Computed values

compound  system  method  result
reconstructed clean m-HfO<sub>2</sub>(001) surface, subsequently with S substituted for O at 0.9 nm⁻²  recoil ejection of S from the surface, single recoil event of 8.566 eV, outermost S knocked outward at 0° to the surface normal, 3 S-Hf bonds to the substrate, 1.06 nm² supercell at 0 K  r2SCAN molecular dynamics  attractive force drawing S back to the surface after 93.75 fs 0.38 eV/Å
molybdenum (100) (clean starting surface, added sulfur coverage 5.1 nm⁻²)  recoil ejection of S from the surface, single recoil event of 7.471 eV, outermost S knocked outward at 0° to the surface normal, 5 S-Mo bonds to the substrate, 0.79 nm² supercell at 0 K  r2SCAN molecular dynamics  attractive force drawing S back to the surface after 8.13 fs 2.22 eV/Å; attractive force drawing S back to the surface after 17.01 fs 3.09 eV/Å; attractive force drawing S back to the surface after 25.47 fs 3.29 eV/Å; attractive force drawing S back to the surface after 37.99 fs 2.76 eV/Å; attractive force drawing S back to the surface after 54.43 fs 1.21 eV/Å; attractive force drawing S back to the surface after 71.41 fs 0.80 eV/Å